La2LuYO6 in Pm by MACE-MPA-0 (machine-learned potential) => ΔEf -3.63 eV per atom
ZrMn in Cmmm, in the unit cell of NbMn by rSCAN => total magnetic moment per atom 0.98 μ_B/atom